Simulation summary

compound  system  functional  harmonic wavenumber of the guest with the sheet held still (highest mode) [cm-1]  harmonic wavenumber of the guest with the sheet held still (2nd highest mode) [cm-1]  harmonic wavenumber of the guest with the sheet held still (3rd highest mode) [cm-1]  harmonic wavenumber of the guest with the sheet held still (4th highest mode) [cm-1]  harmonic wavenumber of the guest with the sheet held still (5th highest mode) [cm-1]  harmonic wavenumber of the guest with the sheet held still (6th highest mode) [cm-1]
one H$_{2}$O molecule on unsupported monolayer h-BN containing a four-vacancy cluster (one N site and its three first neighbors) with substitutional O at its 6 edge sites  at the TS for diffusion through the layer  r2SCAN+rVV10  3924  3859  1600  563  511  397